Calculated properties

According to DFT (r2SCAN), Zn<sub>Si</sub> in beta-silicon nitride has a zinc Bader net charge at a total defect charge of 0 of 1.23 e, a zinc Bader net charge at a total defect charge of -1 of 1.21 e and a zinc Bader net charge at a total defect charge of -2 of 1.19 e. At the r2SCAN+rVV10 level, a top Zn atom (originally bonded to 3 O) carrying 1 acac (the surface has 1 H on its O atoms) on clean w-ZnO(10-10) (1.34 nm² surface cell) shows a Bader charge q of the zinc atom of 1.31 e, a combined Bader charge of the ligands of -0.71 e, an outward movement of the Zn atom of 0.34 Å, a shortest surface bond of the Zn atom of 1.89 Å and a number of surface atoms still bonded to the Zn atom of 3. According to r2SCAN+rVV10, interstitial Zn in 3R-MoS2 [R3m] has a zinc Bader net charge at a total defect charge of +2 of 1.08 e, a zinc Bader net charge at a total defect charge of +1 of 0.97 e and a zinc Bader net charge at a total defect charge of 0 of 0.86 e. At the DFT (r2SCAN) level, Zn<sub>Ge</sub> in argutite (germania) shows a zinc Bader net charge at a total defect charge of -2 of 1.43 e. At the r2SCAN+rVV10 level, a top Zn atom (originally bonded to 5 F) carrying 1 TMEDA (TMEDA = tetramethylethylenediamine) on (110) ZnF<sub>2</sub> (1.65 nm² surface cell) shows a Bader charge q of the zinc atom of 1.46 e, a combined Bader charge of the ligands of 0.31 e, an outward movement of the Zn atom of 0.34 Å, a shortest surface bond of the Zn atom of 2.04 Å and a number of surface atoms still bonded to the Zn atom of 5. At the DFT (r2SCAN) level, Zn<sub>Si</sub> in sinoite (disilicon dinitride oxide) (remark: this charge state isn't settled) shows a zinc Bader net charge at a total defect charge of +2 of 1.24 e and a zinc Bader net charge at a total defect charge of -2 of 1.24 e. According to r2SCAN+rVV10, Zn<sub>i</sub> in hexagonal boron nitride has a zinc Bader net charge at a total defect charge of +2 of 1.22 e, a zinc Bader net charge at a total defect charge of +1 of 0.68 e, a zinc Bader net charge at a total defect charge of 0 of 0.11 e and a zinc Bader net charge at a total defect charge of -1 of 0.09 e. At the DFT (r2SCAN) level, Zn on Al's site in α-Al2O3 [R-3c] shows a zinc Bader net charge at a total defect charge of -1 of 1.36 e.